Calculations on SrCdI4 [C2/m] with r2SCAN+rVV10 yield a magnetic moment per atom of 0.00 Bohr magnetons per atom.